K₃UO₄ (space group P2/c) by r2SCAN+U → shortest U–O bond length 2.07 Å, shortest K–O bond length 2.60 Å
Mg(BF₄)₂ (space group C2/c) by HSE → computed VBM–CBM gap 10.64 eV
Cs₃Tl₂I₃Br₂ (space group I4/mmm) by r2SCAN+rVV10 → splitting of the top two valence bands 0.00 eV
Sc₆SiSe₅ (space group C2/m) by r²SCAN → unscreened intraband plasma energy 3.68 eV, lowest principal unscreened plasma frequency 3.37 eV, lowest bulk plasmon energy 18.25 eV, solar energy absorption of an opaque layer 55 %, fraction of daylight transmitted by a 10-nm-thick film 57 %, width of the hyperbolic frequency range 0.00 eV
Sc₄HfCu₅ (space group P4/mmm) by r²SCAN → Fermi-level density of states g(E_F) in the presence of SOC 0.68 per eV per atom, cohesive energy including spin-orbit coupling 4.39 eV per atom
Na₃Sr₃Sb₂P (space group P6̄2m) by r2SCAN+rVV10 → average atomic basin volume of sodium from Bader analysis 10.4 Å^3, average atomic basin volume of strontium from Bader analysis 22.5 Å^3, average atomic basin volume of antimony from Bader analysis 57.6 Å^3, average atomic basin volume of phosphorus from Bader analysis 51.4 Å^3
La2MgZnSe5 (space group Cmc21) by r²SCAN → elastic stiffness C11 128 GPa, elastic stiffness C12 41.2 GPa, elastic stiffness C13 43.2 GPa, elastic stiffness C22 103 GPa, elastic stiffness C23 43.9 GPa, elastic stiffness C33 101 GPa
Na2CeNpN4 (space group P2/m) by HSE → computed direct gap E_g^dir 2.17 eV
Sr6NbO8 (space group Fm-3m) by r²SCAN → shear elastic modulus 57.1 GPa, Young's modulus (Y) 142 GPa, lateral contraction ratio ν 0.25, crystal density 4.81 g/cm³, bulk modulus −V(∂P/∂V) 94.1 GPa, Ranganathan–Ostoja-Starzewski anisotropy index 0.05
Y₂NiPt₃In₂ (space group P3m1) by r²SCAN → 5s orbital population per In atom (occupied states) 1.2, DOS-weighted average of E − E_F over occupied In 5s states -6.24 eV, 5p orbital population per In atom (occupied states) 2.2, DOS-weighted average of E − E_F over occupied In 5p states -3.27 eV
Ni₃Rh₂Ir₂ (space group C2/m) by r²SCAN → Fermi-level density of states g(E_F) in the presence of SOC 1.14 per eV per atom, cohesive energy including spin-orbit coupling 5.27 eV per atom
Cu₂ZnIn₂S₅ (space group Cm) by r²SCAN → CBM effective mass 0.13 m0
Ti₃BiH (space group Pm3̄m) by r²SCAN → formation energy from the elements -0.30 eV per atom
SrAgAu₂In (space group I4̄m2) by r²SCAN → average atomic basin volume of strontium from Bader analysis 19.5 Å^3, average atomic basin volume of silver from Bader analysis 21.4 Å^3, average atomic basin volume of gold from Bader analysis 28.0 Å^3, average atomic basin volume of indium from Bader analysis 21.6 Å^3
Rh₅Pt₄Ga₄ (space group I4/m) by r²SCAN → computed E_g^SOC 0.00 eV
K₆ZnO₄ (space group P6₃mc) by r2SCAN shifted to the HSE06 gap → zero-frequency electronic refractive index 1.74, optical dielectric constant 3.04, refractive index at 589 nm 1.80, birefringence in the long-wavelength limit 0.008, birefringence Δn at 589 nm 0.016, V_d 14